Formula & Symmetry & Functional & Result \\
\hline
MgTi4N2 & R3m & DFT-r2SCAN & volume 13.7 Å³/atom \\
Ca4LaSbTe4 & Immm, No. 71 & HSE06, on PBEsol's cells & HSE06 gap's slope with the logarithm of the volume 2.65 eV; HSE06 gap's slope with pressure -62.2 meV per GPa \\